Calculated properties

DFT (r2SCAN) run on O vacancy with added 2 H near the interface of amorphous Al2O3 on β-Ga2O3(-201), in the amorphous Al2O3, 1.1 Å away from interface 1 (remark: one site in one model; includes a wider rearrangement of the stack; not checked against measurements) finished: binding energy (positive if bound) relative to 2 separate atoms of interstitial H 5.3 Å into the amorphous Al2O3 (Fermi level at the CBM of β-Ga2O3) = -0.16 eV